DFT results

## orthorhombic NiScO(BO₃) [Pmc2₁]
r2SCAN+U results
energy above the ground-state hull: 22 meV atom⁻¹
D_calc: 4.17 g cm⁻³

## orthorhombic Mg₅InGa₆ [Immm]
r2SCAN meta-GGA results
indium 5s density of states at the Fermi energy per eV per indium atom: 0.15
indium 5p density of states at the Fermi energy per eV per indium atom: 0.25
gallium 4s density of states at the Fermi energy per eV per gallium atom: 0.099
gallium 4p density of states at the Fermi energy per eV per gallium atom: 0.39

## ZrCrAl6 [P4/mmm]
r2SCAN meta-GGA results
remark: metallic, and in good metals electrons carry most of the heat
B/G ratio: 1.17
longitudinal speed of sound: 7.55 km/s
shear sound velocity: 4.77 km/s
mean sound speed: 5.25 km/s
θD: 619 K
κph,min: 1.5 W/m-K

## tetragonal La₂O [P4/mmm]
r2SCAN meta-GGA results
spectral extent of optical hyperbolicity: 0.00 eV
interband ε2 averaged over 800–2500 nm: 36

## MnGeO2Br [P21/m]
r2SCAN+U+rVV10 results
ΔE to next VB (same spin): 0.00 eV

## CuAg2Au5 [I4/mmm]
r2SCAN meta-GGA results
ΔHf: -0.05 eV/atom

## monoclinic MoRh₆Ir₂ [C2/m]
r2SCAN meta-GGA results
ΔHf: -0.12 eV/atom

## At2Br [C2]
r2SCAN+rVV10 results
energy offset between the first and second valence bands: 0.03 eV

## BaBi2As2 [R-3m]
r2SCAN+rVV10 results
L* value: 73
a* value: 0.00
CIELAB yellow-blue coordinate b*: -2
C* (CIELAB color): 2

## tetragonal ZrWAl₆ [P4/mmm]
r2SCAN meta-GGA results
elastic stiffness C11: 225 GPa
elastic stiffness C12: 121 GPa
elastic stiffness C13: 56.4 GPa
elastic stiffness C33: 272 GPa
elastic stiffness C44: 110 GPa
elastic stiffness C66: 144 GPa

## monoclinic Ca₂PtCu [P2₁/m]
r2SCAN meta-GGA results
ΔHf: -0.62 eV/atom

## YAu2In2 [Pmmn]
r2SCAN meta-GGA results
shear modulus μ: 25.6 GPa
tensile modulus: 69.4 GPa
Poisson's ratio: 0.36
D_calc: 10.2 g cm⁻³
bulk modulus: 81.4 GPa
elastic anisotropy (universal index): 0.17